Calculated properties

## PdCu4 (I4/m, tetragonal), ε_[001] = +0.75%, uniaxial
vdW-DF-C09 results
density of states within about 0.2 eV of the Fermi level: 0.311 states/eV per atom
energy relative to the unstrained cell: 0.156 meV/atom
uniaxial stress, positive in tension: 0.583 GPa